Simulation summary

OS₃Zn₄ [Cm], under biaxial strain of +2.4% in the (010) plane, other dimensions fixed | PBEsol | ⟨dNN⟩: 2.182 Å | shortest O–neighbor distance in the first coordination shell: 2.044 Å | maximum distance from O to its first-shell neighbors: 2.146 Å